Computed values

Crystal & Space group & System & Functional & Remark & Result \\
\hline
a-InZnO (In:Zn = 1:3) & - & Zn atom (bonded to 4 O; to 5 O without the defect; 2.65 Å from the defect) at interstitial H (charge -1; as a hydroxyl; nearest metals Zn at 2.5 Å, Zn at 2.6 Å, Zn at 2.7 Å, Zn at 2.7 Å and Zn at 2.8 Å) & LAK on r2SCAN geometries & such values missed their lab check; a learned potential made the glass; it may ionize in a larger cell; metals trap two of the electrons, and in HSE06 such forms are almost never as stable as charge +1; includes a lasting rearrangement of the glass & ⁶⁷Zn C_Q 19.5 MHz \\
gas-phase dissociative electron attachment e⁻ + PdCpH → PdCp⁻ (rearranged) + H & - & - & CCSD(T)//ωB97X-D3(BJ) & not checked against measurements & 0 K thermochemical threshold energy 1.21 eV \\
amorphous In-Zn oxide (In:Zn = 1:5) & - & O atom (neighbours Zn at 1.94 Å (which has 3 O), Zn at 1.98 Å (4 O), Zn at 2.05 Å (4 O), Zn at 2.25 Å (3 O); 2.91 Å from the defect) at an O vacancy (charge 0; the missing O was bonded to 1 In and 3 Zn; nearest metals Zn at 1.5 Å, Zn at 2.0 Å, Zn at 2.4 Å, In at 2.5 Å and Zn at 3.1 Å), 1 eV broadening, energy scale calibrated to ZnO's measured peak & r2SCAN with half a core hole & such values missed their lab check; a learned potential made the glass & O K-edge absorption onset at a cross section of 0.25 Mb 531.09 eV; O K-edge XAS centroid (528–548 eV) 538.32 eV; oxygen K-edge absorption peak energy (1st of 2 peaks) 534.3 eV; O K-edge XAS peak position (peak 2 of 2) 537.8 eV \\
molybdenum carbide MoC & P$\bar{6}$m2 & vacancy-mediated migration of Re, substituting for Mo, as a complex with a vacant Mo site & PBEsol on r2SCAN geometries & not checked against measurements; a structure wasn't relaxed in its final electronic state; activation energies built on it missed their lab check & E$_m$ along [001] 3.49 eV; E$_m$ (3D), upper bound 4.18 eV; highest saddle-point energy for solute jumps, relative to the most stable solute–vacancy pair 3.49 eV \\